| crystal | space group | system | method | remark | result |
|---|---|---|---|---|---|
| chalcopyrite CdSiAs2(110) surface | - | - | r2SCAN+rVV10 | - | VBM depth below vacuum 5.45 eV |
| MgBe4TeSe4 | P21 | - | r2SCAN+rVV10 | - | mass density 4.25 g/cm3; formation energy ΔEcp relative to the most competing phases 48 meV per atom; energy of cohesion 3.98 eV atom⁻¹ |
| chalcopyrite MgSiAs2 | - | H_{i} defect | the study of a defect in HSE06 (with r2SCAN's lattice and size correction) | - | EC − ED (HSE06) 0.65 eV; EA − E_VBM of the defect (HSE06) 1.16 eV; HSE06 ionization energy of the deepest defect level, measured from the nearer band edge 0.65 eV; E_f(H_i⁺, EF = E_VBM) from HSE06 referenced to H2(g) 0.70 eV |
| LuSc7RuPd5CuAu | P4/nmm | - | DFT (r2SCAN) | - | bulk modulus B 116 GPa |
| Ca27PdC27Se8(11-20) surface | P-6m2 | - | DFT (r2SCAN) | - | surface energy 0.93 J m-2 |
| KCuZnTiSe3S | Ama2 | P_{S} defect | the study of a defect (r2SCAN, against HSE06's band edges, with one trapped carrier's self-interaction removed) | - | mid-gap defect formation energy in the most favourable chemical-potential limit 1.74 eV |
| K3SbO(01-1) surface | P-1 | - | r2SCAN+rVV10 | perhaps lowered by a distortion | surface energy 0.42 J m-2 |
| NiIn3 | Cmcm | - | DFT (r2SCAN) | - | bulk modulus B 76 GPa |
| WSeS | P-3m1 | - | DFT (r2SCAN) | - | electronic part of the relative permittivity at the r²SCAN level 11.13 |
| ZrSb2 | P4/nmm | - | DFT (r2SCAN) | - | bulk modulus B 90 GPa |
| Au2InTe6 | P-31m | - | DFT (r2SCAN) | - | magnetization M 0.00 μB per atom |
| Hf3Zr2N4(001) surface | C2/m | - | DFT (r2SCAN) | - | surface energy 2.24 J m-2 |
| RaIn2Te4 | Cccm | - | r2SCAN+rVV10 | - | average volume per atom 39.6 A^3/atom |
| Ag2Hg4Ni3F30 | R-3 | - | r2SCAN+rVV10 | - | modulus of elasticity in shear 10 GPa; Young's modulus 28 GPa |
| RuB2(10-11) surface | R-3m | - | DFT (r2SCAN) | - | H adsorption energy (r2SCAN) -0.61 eV; S adsorption energy (r2SCAN) -1.40 eV; r²SCAN adsorption energy difference ΔE_H* − ΔE_S* 0.79 eV |
| MgHg2Cd2Te5 | I-4m2 | - | r2SCAN+rVV10 | - | average volume per atom 34.4 A^3/atom |
| Sn2WO5 | C2/m | - | hybrid DFT (HSE06) | - | computed smallest direct gap 3.74 eV; computed energy gap including spin-orbit interaction 3.18 eV; mass density 5.97 g/cm3; formation energy ΔEcp relative to the most competing phases 65 meV per atom |
| In2Cr2Ti4N5 | P-3m1 | V_{In}^0 defect, In-rich | DFT (r2SCAN) | - | energy of formation 0.30 eV |
| Bi4UNb10TcO36 | P-1 | - | hybrid DFT (HSE06) | - | computed bandgap 2.76 eV |
| ScZrRu4Al4 | Cmmm | - | DFT (r2SCAN) | - | computed bandgap 0.00 eV |
| Tm4Ir3Pt9 | Pm-3m | - | DFT (r2SCAN) | - | average volume per atom 16.5 A^3/atom |
| HfTi3O8 | C222 | - | DFT (r2SCAN) | - | average volume per atom 12.1 A^3/atom |
| CsScAu2Sb2(0001) surface | P63/mmc | - | DFT (r2SCAN) | - | electron work function 0.92 eV |
| Ga3AlSbAs3(10-10) surface | P3m1 | - | r2SCAN+rVV10 | - | surface energy 0.69 J m-2 |
| Ga2TeSe(11-20) surface | R3m | - | DFT (r2SCAN) | - | surface energy 0.55 J m-2 |
| H8Si9C4O15F6 | P1 | - | hybrid DFT (HSE06) | - | computed bandgap 5.20 eV |
| Ti25Pd27Sn26 | R3 | - | DFT (r2SCAN) | - | average volume per atom 19.7 A^3/atom |
| UTaC2 | P63/mmc | V_{C}^0 defect, C-rich | DFT (r2SCAN) | - | energy of formation 2.02 eV |
| La4Si3O12 | I-43d | - | DFT (r2SCAN) | - | magnetization M 0.00 μB per atom |
| Cs3SbO | P-4m2 | - | r2SCAN+rVV10 | - | mass density 4.56 g/cm3; formation energy ΔEcp relative to the most competing phases 84 meV per atom; energy of cohesion 2.62 eV atom⁻¹ |
| Sr3YScO6(11-20) surface | R-3c | - | DFT (r2SCAN) | - | VBM depth below vacuum 3.95 eV |
| Fr2Au | P-3m1 | (01-13) surface | r2SCAN+rVV10 | - | electron work function 1.81 eV |